Computed values

Co3Pt2Ni3 in P-4m2 was studied in GGA-PBEsol, where its density of states within about 0.2 eV of the Fermi level equals 1.257 states/eV per atom, its spin polarisation near the Fermi level equals -64.17 % and its largest spin moment on one atom equals 1.766 μB.
Within PBE0@PBE, monoclinic Al$_2$InN$_3$ in Cc (-0.75% isotropic strain within the (010) plane) is found to have a calculated band gap of 3.92 eV.
Within PET-OMat-S (machine-learned potential), trigonal ZrHfBa$_2$Te$_6$ in P-3m1 (under an applied pressure of 2 GPa) is found to have a volume of 33.1 Å³/atom.
A sheet of SnSO4 (+1% biaxial strain in its plane) was studied in GGA-PBE, where its calculated smallest direct gap equals 4.473 eV.